First-principles data

When neutral hydrolysis of the Si–C bond of the SiC or SiCO model cluster SiF3-CH2SiH3 in water (associative pathway in pure water, 3 extra explicit H2O) is calculated with LC-ωPBE-D3(BJ)/SMD//B3LYP-D4 (remark: this method missed its lab check), the Gibbs energy change ΔG for forming the prereaction complex from the separated reactants at 25 °C is 19.6 kJ mol⁻¹, the ΔG_TS1 relative to the sum of the isolated reactants (Si–O bond making, T = 25 °C) is 35.6 kJ mol⁻¹, the ΔG for forming the first intermediate, an adduct, from the separate reactants at 25 °C is 20.2 kJ mol⁻¹, the ΔG‡(TS2, H transfer) measured from the separated reactants at 25 °C is 23.5 kJ mol⁻¹, the ΔG of the second intermediate vs. separated reactants (adduct, 25 °C) is 19.8 kJ mol⁻¹ and the Gibbs energy of the third transition state relative to the separated reactants (Si-C breaks and H transfer, 25 °C) is 147.8 kJ/mol.
When the aqueous cleavage of the Si-Si bond of SiH2-Si on an edge of a ten-atom cage cut from silicon and capped with H, as on a (100) face (a cluster model of silicon) by HF (3 further explicit waters, etchant at 1 mol/L, direct path with no adduct) is calculated with ωB97M-V/C-PCM//B3LYP-D4 (remark: this method missed its lab check), the Gibbs energy change ΔG for forming the prereaction complex from the separated reactants at 25 °C is 34.8 kJ mol⁻¹, the free-energy barrier from the separated reactants for Si–F bond formation and Si–Si bond cleavage with 3 hydrogen transfers at 25 °C is 119.1 kJ mol⁻¹ and the Gibbs free energy change from the separated reactants to the product complex at 25 °C is -21.7 kJ mol⁻¹.